DFT results

Compound; System; Functional; Remark; Result
α-cristobalite SiO2(101) with 4.9 single silanols per nm²; "band of the bend of OH bonded to Si (mixed with the Si-O stretch of OH bonded to Si; motion of the slab's own bonds; 2 modes per cell) at the reacting site before the step Ru(chd)(CO)3 → Ru(chd)(CO)2* + CO (chd = 1,3-cyclohexadiene), 1.6 nm² cell"; rev-vdW-DF2; such values missed their lab check in r2SCAN+rVV10; harmonic vibrational frequency (intensity-weighted average) 975 cm^-1
hydroxylated monoclinic HfO2(-111), with 2.3 terminal OH and 2.3 bridging OH per nm²; band of the umbrella of CH3 bonded to C (one mode per cell) at the reacting site after the step O-H* + Si(nPr)Cl3 → O-Si(nPr)Cl2* + HCl, 1.3 nm² cell; r²SCAN+rVV10; "such values missed their lab check in r2SCAN+rVV10; the product may have lower forms"; band position (harmonic approximation) 1391 cm^-1